Simulation summary

When KAsF6 in R-3 (+3% uniaxial strain along [0001], other dimensions held) is calculated with GGA-PBEsol, the lowest zone-center optical phonon frequency (negative if imaginary) is 25.35 cm-1, the ε$_∞$ (isotropic average) is 1.965, the polarization-averaged long-wavelength refractive index is 1.402 and the optical birefringence (extraordinary minus ordinary) is 0.011.